{"formula": "FeMnB3", "sg": "Cmcm, orthorhombic", "case": "(111) slab", "xc": "r²SCAN", "surface energy σ [J m-2]": 2.0}
{"formula": "SnZrSe4", "sg": "P-3m1, trigonal", "case": "(0001) slab", "xc": "r2SCAN+rVV10", "surface energy σ [J m-2]": 0.1}
{"formula": "Au3Pt2Ce", "sg": "Imm2, orthorhombic", "case": "(010) slab", "xc": "r²SCAN", "surface energy σ [J m-2]": 1.3}
{"formula": "SbXe8I7F56", "sg": "I4, tetragonal", "case": "(001) slab", "xc": "r2SCAN+rVV10", "surface energy σ [J m-2]": 0.1}
{"formula": "niobium trisulfide-HP", "sg": "P21/m, monoclinic", "case": "(20-3) slab", "xc": "r2SCAN+D4", "surface energy σ [J m-2]": 0.3}
{"formula": "ThB2C", "sg": "R-3m, rhombohedral", "case": "(01-12) slab", "xc": "r²SCAN", "surface energy σ [J m-2]": 1.7}
{"formula": "BaAsF10B", "sg": "Pnma, orthorhombic", "case": "(101) slab", "xc": "r²SCAN", "surface energy σ [J m-2]": 0.3}
{"formula": "VTaO5", "sg": "Pnma, orthorhombic", "case": "(100) slab", "xc": "r²SCAN", "surface energy σ [J m-2]": 0.5}
{"formula": "Hf6CN2", "sg": "C2/m", "case": "(131) surface", "xc": "r²SCAN", "surface energy σ [J m-2]": 1.9}
{"formula": "Ga4Ti3Hf2", "sg": "Cmcm, orthorhombic", "case": "(110) slab", "xc": "r²SCAN", "surface energy σ [J m-2]": 1.8}
{"formula": "Ga8CuAg7Se8S8", "sg": "P1, triclinic", "case": "(11-1) slab", "xc": "r²SCAN", "surface energy σ [J m-2]": 0.4}
{"formula": "Sc4C3", "sg": "I-43d, cubic", "case": "(211) slab", "xc": "r²SCAN", "remark": "may be polar", "surface energy σ [J m-2]": 2.0}
{"formula": "CaGa5", "sg": "P6/mmm", "case": "(20-21) surface", "xc": "r2SCAN+rVV10", "surface energy σ [J m-2]": 0.6}
{"formula": "SnRhS", "sg": "P21/c, monoclinic", "case": "(11-1) slab", "xc": "r2SCAN+rVV10", "remark": "may be polar", "surface energy σ [J m-2]": 1.4}
{"formula": "MgIr4B4", "sg": "P42/n", "case": "(150) surface", "xc": "r²SCAN", "surface energy σ [J m-2]": 1.5}
{"formula": "TlY3", "sg": "Pm-3m, cubic", "case": "(100) slab", "xc": "r²SCAN", "surface energy σ [J m-2]": 1.0}
{"formula": "Gd2SrO4", "sg": "Pnma, orthorhombic", "case": "(302) slab", "xc": "r²SCAN", "surface energy σ [J m-2]": 1.1}
{"formula": "BaV4O9", "sg": "P2/c", "case": "(100) surface", "xc": "r2SCAN+U", "remark": "may be polar", "surface energy σ [J m-2]": 0.9}
{"formula": "Cu3KSb2", "sg": "C2/m, monoclinic", "case": "(101) slab", "xc": "r²SCAN", "surface energy σ [J m-2]": 0.5}
{"formula": "HZO (HfZrO4)", "sg": "P21, monoclinic", "case": "(111) slab", "xc": "r²SCAN", "remark": "may be polar", "surface energy σ [J m-2]": 1.6}
{"formula": "Fe3Zr2Si", "sg": "P63/mmc, hexagonal", "case": "(20-21) slab", "xc": "r²SCAN", "surface energy σ [J m-2]": 2.4}
{"formula": "Ni3Nb2Si", "sg": "P63/mmc, hexagonal", "case": "(10-10) slab", "xc": "r²SCAN", "surface energy σ [J m-2]": 2.7}
{"formula": "Rh4Hf3", "sg": "R-3, rhombohedral", "case": "(3-2-12) slab", "xc": "r²SCAN", "surface energy σ [J m-2]": 2.0}
{"formula": "Cu4Au3Al", "sg": "P4/mmm", "case": "(112) surface", "xc": "r²SCAN", "surface energy σ [J m-2]": 1.1}
{"formula": "CuPt3Y2", "sg": "R-3m, rhombohedral", "case": "(11-23) slab", "xc": "r²SCAN", "surface energy σ [J m-2]": 1.5}
{"formula": "Ba2LaCu4O8", "sg": "Cmmm", "case": "(010) surface", "xc": "r²SCAN", "surface energy σ [J m-2]": 0.9}
{"formula": "YCa7F16", "sg": "Fm-3m, cubic", "case": "(211) slab", "xc": "r²SCAN", "remark": "may be polar", "surface energy σ [J m-2]": 0.6}
{"formula": "Cd3Mg2Se5", "sg": "Cmc21, orthorhombic", "case": "(010) slab", "xc": "r2SCAN+rVV10", "surface energy σ [J m-2]": 0.5}
{"formula": "GaCsP", "sg": "Immm, orthorhombic", "case": "(013) slab", "xc": "r2SCAN+rVV10", "surface energy σ [J m-2]": 0.4}
{"formula": "Ir2Si", "sg": "Pnma, orthorhombic", "case": "(210) slab", "xc": "r²SCAN", "surface energy σ [J m-2]": 2.1}
{"formula": "Y4N3", "sg": "C2/m, monoclinic", "case": "(101) slab", "xc": "r²SCAN", "surface energy σ [J m-2]": 1.1}
{"formula": "HgMg2Te3", "sg": "Imm2, orthorhombic", "case": "(010) slab", "xc": "r2SCAN+rVV10", "surface energy σ [J m-2]": 0.4}